{"formula": "RbLi2ScSb2", "sg": "P-3m1", "xc": "r2SCAN+rVV10", "zz component of the Rb electric-field-gradient tensor in its principal axis system [×10²¹ V/m²]": -4.04, "EFG asymmetry parameter η at the Rb site": 0.00, "magnitude of CQ(Rb) [MHz]": 13.0, "highest NQR transition frequency for Rb [MHz]": 6.52, "zz component of the Li electric-field-gradient tensor in its principal axis system [×10²¹ V/m²]": 0.135, "EFG asymmetry parameter η at the Li site": 0.00}
{"formula": "SnP3O9", "sg": "P312", "xc": "DFT (r2SCAN)", "zz component of the P electric-field-gradient tensor in its principal axis system [×10²¹ V/m²]": -6.79, "EFG asymmetry parameter η at the P site": 0.85}
{"formula": "Mg2AgIn", "sg": "P4/mmm", "xc": "DFT (r2SCAN)", "zz component of the In electric-field-gradient tensor in its principal axis system [×10²¹ V/m²]": -1.87, "EFG asymmetry parameter η at the In site": 0.00, "magnitude of CQ(In) [MHz]": 34.8, "highest NQR transition frequency for In [MHz]": 5.80}
{"formula": "LuAG (Lu3Al5O12)", "sg": "Ia-3d", "xc": "DFT (r2SCAN)", "zz component of the Lu electric-field-gradient tensor in its principal axis system [×10²¹ V/m²]": -14.2, "EFG asymmetry parameter η at the Lu site": 0.59, "magnitude of CQ(Lu) [MHz]": 1202, "highest NQR transition frequency for Lu [MHz]": 248, "zz component of the O electric-field-gradient tensor in its principal axis system [×10²¹ V/m²]": 2.11, "EFG asymmetry parameter η at the O site": 0.97}
{"formula": "strontium selenide (SrSe)", "sg": "P63/mmc", "xc": "r2SCAN+rVV10", "zz component of the Sr electric-field-gradient tensor in its principal axis system [×10²¹ V/m²]": -0.86, "EFG asymmetry parameter η at the Sr site": 0.00, "magnitude of CQ(Sr) [MHz]": 6.37, "highest NQR transition frequency for Sr [MHz]": 1.06, "zz component of the Se electric-field-gradient tensor in its principal axis system [×10²¹ V/m²]": 2.47, "EFG asymmetry parameter η at the Se site": 0.00}
{"formula": "Tl2HfI4Br2", "sg": "C2/m", "xc": "r2SCAN+rVV10", "zz component of the I electric-field-gradient tensor in its principal axis system [×10²¹ V/m²]": 16.0, "EFG asymmetry parameter η at the I site": 0.68, "magnitude of CQ(I) [MHz]": 266, "highest NQR transition frequency for I [MHz]": 74.2, "zz component of the Br electric-field-gradient tensor in its principal axis system [×10²¹ V/m²]": 10.3, "EFG asymmetry parameter η at the Br site": 0.10}
{"formula": "CsK2GaBi2", "sg": "Ibam", "xc": "r2SCAN+rVV10", "zz component of the Bi electric-field-gradient tensor in its principal axis system [×10²¹ V/m²]": -52.3, "EFG asymmetry parameter η at the Bi site": 0.61, "magnitude of CQ(Bi) [MHz]": 533, "highest NQR transition frequency for Bi [MHz]": 86.2}
{"formula": "C7H4CuN4O3", "sg": "P-1", "xc": "r2SCAN+rVV10", "zz component of the Cu electric-field-gradient tensor in its principal axis system [×10²¹ V/m²]": -18.5, "EFG asymmetry parameter η at the Cu site": 0.08, "magnitude of CQ(Cu) [MHz]": 98.3, "highest NQR transition frequency for Cu [MHz]": 49.2}
{"formula": "BaLaCu2Ge2", "sg": "P-3m1", "xc": "DFT (r2SCAN)", "zz component of the Ba electric-field-gradient tensor in its principal axis system [×10²¹ V/m²]": -12.6, "EFG asymmetry parameter η at the Ba site": 0.00, "magnitude of CQ(Ba) [MHz]": 71.8, "highest NQR transition frequency for Ba [MHz]": 35.9, "zz component of the La electric-field-gradient tensor in its principal axis system [×10²¹ V/m²]": -2.09, "EFG asymmetry parameter η at the La site": 0.00}
{"formula": "Ca2AgAu2", "sg": "P4/mbm", "xc": "DFT (r2SCAN)", "zz component of the Ca electric-field-gradient tensor in its principal axis system [×10²¹ V/m²]": 2.05, "EFG asymmetry parameter η at the Ca site": 0.35, "magnitude of CQ(Ca) [MHz]": 2.02, "highest NQR transition frequency for Ca [MHz]": 0.428, "zz component of the Ag electric-field-gradient tensor in its principal axis system [×10²¹ V/m²]": 7.80, "EFG asymmetry parameter η at the Ag site": 0.00}
{"formula": "BiMgF5", "sg": "Immm", "xc": "DFT (r2SCAN)", "zz component of the Bi electric-field-gradient tensor in its principal axis system [×10²¹ V/m²]": -35.6, "EFG asymmetry parameter η at the Bi site": 0.98, "magnitude of CQ(Bi) [MHz]": 363, "highest NQR transition frequency for Bi [MHz]": 55.4, "zz component of the Mg electric-field-gradient tensor in its principal axis system [×10²¹ V/m²]": -1.13, "EFG asymmetry parameter η at the Mg site": 0.99}
{"formula": "CsSr2OsO5", "sg": "Immm", "xc": "DFT (r2SCAN)", "zz component of the Cs electric-field-gradient tensor in its principal axis system [×10²¹ V/m²]": 20.8, "EFG asymmetry parameter η at the Cs site": 0.47, "magnitude of CQ(Cs) [MHz]": 1.73, "highest NQR transition frequency for Cs [MHz]": 0.362, "zz component of the Sr electric-field-gradient tensor in its principal axis system [×10²¹ V/m²]": 3.11, "EFG asymmetry parameter η at the Sr site": 0.48}
{"formula": "NaTl2BiF6", "sg": "P21/c", "xc": "DFT (r2SCAN)", "zz component of the Bi electric-field-gradient tensor in its principal axis system [×10²¹ V/m²]": -4.54, "EFG asymmetry parameter η at the Bi site": 0.62, "magnitude of CQ(Bi) [MHz]": 46.3, "highest NQR transition frequency for Bi [MHz]": 7.47}
{"formula": "Ca2MnPd3Ge4", "sg": "P-4m2", "xc": "DFT (r2SCAN)", "zz component of the Ca electric-field-gradient tensor in its principal axis system [×10²¹ V/m²]": 0.95, "EFG asymmetry parameter η at the Ca site": 0.20, "magnitude of CQ(Ca) [MHz]": 0.939, "highest NQR transition frequency for Ca [MHz]": 0.200, "zz component of the Mn electric-field-gradient tensor in its principal axis system [×10²¹ V/m²]": 1.34, "EFG asymmetry parameter η at the Mn site": 0.00}
{"formula": "Y2MgPd5Zn2", "sg": "P4/mbm", "xc": "DFT (r2SCAN)", "zz component of the Y electric-field-gradient tensor in its principal axis system [×10²¹ V/m²]": -4.14, "EFG asymmetry parameter η at the Y site": 0.97, "zz component of the Mg electric-field-gradient tensor in its principal axis system [×10²¹ V/m²]": -0.23, "EFG asymmetry parameter η at the Mg site": 0.00, "magnitude of CQ(Mg) [MHz]": 1.11, "highest NQR transition frequency for Mg [MHz]": 0.333}
{"formula": "BaTeSe2", "sg": "P2/m", "xc": "r2SCAN+rVV10", "zz component of the Ba electric-field-gradient tensor in its principal axis system [×10²¹ V/m²]": -4.06, "EFG asymmetry parameter η at the Ba site": 0.11, "magnitude of CQ(Ba) [MHz]": 23.2, "highest NQR transition frequency for Ba [MHz]": 11.6, "zz component of the Te electric-field-gradient tensor in its principal axis system [×10²¹ V/m²]": -117, "EFG asymmetry parameter η at the Te site": 0.01}
{"formula": "CsBaBiI6", "sg": "P312", "xc": "r2SCAN+rVV10", "zz component of the Cs electric-field-gradient tensor in its principal axis system [×10²¹ V/m²]": 0.42, "EFG asymmetry parameter η at the Cs site": 0.00, "magnitude of CQ(Cs) [MHz]": 0.035, "highest NQR transition frequency for Cs [MHz]": 0.007, "zz component of the Ba electric-field-gradient tensor in its principal axis system [×10²¹ V/m²]": 2.87, "EFG asymmetry parameter η at the Ba site": 0.00}
{"formula": "MnAs2", "sg": "C2/m", "xc": "DFT (r2SCAN)", "zz component of the Mn electric-field-gradient tensor in its principal axis system [×10²¹ V/m²]": -2.46, "EFG asymmetry parameter η at the Mn site": 0.29, "magnitude of CQ(Mn) [MHz]": 19.7, "highest NQR transition frequency for Mn [MHz]": 5.81}
{"formula": "La2Fe5B4", "sg": "Fmmm", "xc": "DFT (r2SCAN)", "zz component of the La electric-field-gradient tensor in its principal axis system [×10²¹ V/m²]": -24.3, "EFG asymmetry parameter η at the La site": 0.54, "magnitude of CQ(La) [MHz]": 121, "highest NQR transition frequency for La [MHz]": 25.1, "zz component of the B electric-field-gradient tensor in its principal axis system [×10²¹ V/m²]": 0.55, "EFG asymmetry parameter η at the B site": 0.02}
{"formula": "VCr3Ni12", "sg": "P4/mmm", "xc": "DFT (r2SCAN)", "zz component of the V electric-field-gradient tensor in its principal axis system [×10²¹ V/m²]": -0.24, "EFG asymmetry parameter η at the V site": 0.00, "magnitude of CQ(V) [MHz]": 0.308, "highest NQR transition frequency for V [MHz]": 0.066}
{"formula": "SrZnGe3", "sg": "I4mm", "xc": "DFT (r2SCAN)", "zz component of the Sr electric-field-gradient tensor in its principal axis system [×10²¹ V/m²]": -1.29, "EFG asymmetry parameter η at the Sr site": 0.00, "magnitude of CQ(Sr) [MHz]": 9.51, "highest NQR transition frequency for Sr [MHz]": 1.58, "zz component of the Zn electric-field-gradient tensor in its principal axis system [×10²¹ V/m²]": -1.36, "EFG asymmetry parameter η at the Zn site": 0.00}
{"formula": "Tl2SeS", "sg": "Fmmm", "xc": "r2SCAN+rVV10", "zz component of the Se electric-field-gradient tensor in its principal axis system [×10²¹ V/m²]": -24.6, "EFG asymmetry parameter η at the Se site": 0.50, "zz component of the S electric-field-gradient tensor in its principal axis system [×10²¹ V/m²]": -11.3, "EFG asymmetry parameter η at the S site": 0.45, "magnitude of CQ(S) [MHz]": 19.0, "highest NQR transition frequency for S [MHz]": 9.84}
{"formula": "CoCr(BO3)2", "sg": "R-3", "xc": "r2SCAN+U", "zz component of the O electric-field-gradient tensor in its principal axis system [×10²¹ V/m²]": -9.88, "EFG asymmetry parameter η at the O site": 0.27, "magnitude of CQ(O) [MHz]": 6.12, "highest NQR transition frequency for O [MHz]": 1.81}
{"formula": "RuTe8Cl2", "sg": "C2/c", "xc": "r2SCAN+rVV10", "zz component of the Ru electric-field-gradient tensor in its principal axis system [×10²¹ V/m²]": -3.52, "EFG asymmetry parameter η at the Ru site": 0.31, "magnitude of CQ(Ru) [MHz]": 39.2, "highest NQR transition frequency for Ru [MHz]": 11.5}